With DFT (PBEsol), we obtain for a (100)-oriented orthorhombic AlAsGa2N2 surface (Imm2) (5.1 Å film) a specific surface energy of 1.17 J m-2. Calculations on a (101)-oriented tetragonal Ni2Se2Tl surface (I4/mmm) (7.3 Å film) with PET-OMAD-S (machine-learned potential) yield a specific surface energy of 0.42 J m-2. With r2SCAN meta-GGA, we obtain for a (010)-oriented orthorhombic GaIn3P3Sb surface (Amm2) (8.4 Å film) a specific surface energy of 0.72 J m-2. Calculations on the (001) surface of RbAgS3 (C2/c) (7.0 Å film) with DFT (PBEsol) yield a specific surface energy of 0.14 J m-2. With DFT (PBEsol), we obtain for a (001)-oriented orthorhombic Ag2BaHfSe4 surface (I222) (4.2 Å film) a specific surface energy of 0.26 J m-2. With r2SCAN meta-GGA, we obtain for a (10-10)-oriented trigonal CHf4N3 surface (P-3m1) (5.5 Å film) a specific surface energy of 2.41 J m-2. With vdW-DF-C09, we obtain for a (110)-oriented cubic InMgRhZr surface (F-43m) (7.0 Å film) (remark: doubtful: it includes the strain energy of another functional's geometry) a specific surface energy of 1.72 J m-2. Calculations on a (10-10)-oriented hexagonal Cu2V surface (P6/mmm) (17.9 Å film) with optB86b-vdW (remark: doubtful: it includes the strain energy of another functional's geometry) yield a specific surface energy of 2.59 J m-2. Calculations on a (100)-oriented tetragonal zircon BiO4V surface (7.3 Å film) with HSE06 hybrid DFT yield a specific surface energy of 0.26 J m-2. With vdW-DF-cx, we obtain for a (100)-oriented monoclinic Ag2BaSe2SiTe2 surface (C2) (7.3 Å film) (remark: doubtful: it includes the strain energy of another functional's geometry) a specific surface energy of 0.37 J m-2. With DFT (PBEsol), we obtain for a (11-20)-oriented hexagonal CCrGaNb surface (P63mc) (6.0 Å film) a specific surface energy of 2.68 J m-2. Calculations on a (001)-oriented monoclinic HfO4Sn surface (P2/c) (10.5 Å film) with DFT (PBEsol) yield a specific surface energy of 1.57 J m-2. With PET-OMat-S (machine-learned potential), we obtain for the (11-20) surface of Cr4GeC2As (P-6m2) (5.9 Å film) a specific surface energy of 1.94 J m-2. Calculations on a (110)-oriented brannerite O6Ti2U surface (13.7 Å film) with DFT (PBEsol) yield a specific surface energy of 0.85 J m-2. With r2SCAN meta-GGA, we obtain for a (001)-oriented tetragonal Ag2Pd surface (I4/mmm) (17.8 Å film) a specific surface energy of 1.05 J m-2. With HSE06 hybrid DFT, we obtain for a (110)-oriented monoclinic Al2CuPt2Ti surface (P2/m) (3.8 Å film) (remark: doubtful: it includes the strain energy of another functional's geometry) a specific surface energy of 1.20 J m-2. Calculations on a (001)-oriented orthorhombic GaIrY surface (Pnma) (7.7 Å film) with DFT-LDA (remark: doubtful: it includes the strain energy of another functional's geometry) yield a specific surface energy of 1.91 J m-2. Calculations on the (010) surface of Cd2OS (Cm) (5.8 Å film) with DFT-LDA (remark: doubtful: it includes the strain energy of another functional's geometry) yield a specific surface energy of 0.67 J m-2. Calculations on the (11-20) surface of CsMgTlCl6 (P312) (6.6 Å film) with r²SCAN+SOC (remark: doubtful: it includes the strain energy of another functional's geometry) yield a specific surface energy of 0.14 J m-2. Calculations on a (100)-oriented tetragonal IrPd3 surface (I4/mmm) (3.9 Å film) with r²SCAN+SOC (remark: doubtful: it includes the strain energy of another functional's geometry) yield a specific surface energy of 1.91 J m-2. Calculations on a (001)-oriented orthorhombic B2NbNi surface (Pnma) (12.2 Å film) with r2SCAN meta-GGA yield a specific surface energy of 3.10 J m-2. With r²SCAN+SOC, we obtain for the (010) surface of YSc5S6 (C2/m) (16.5 Å film) a specific surface energy of 1.08 J m-2. Calculations on a (11-20)-oriented trigonal Cl6CrCsV surface (P312) (9.3 Å film) with DFT (PBEsol) yield a specific surface energy of 0.28 J m-2. With r²SCAN+SOC, we obtain for the (010) surface of Y4CuIn (P21/m) (13.9 Å film) (remark: doubtful: it includes the strain energy of another functional's geometry) a specific surface energy of 1.15 J m-2.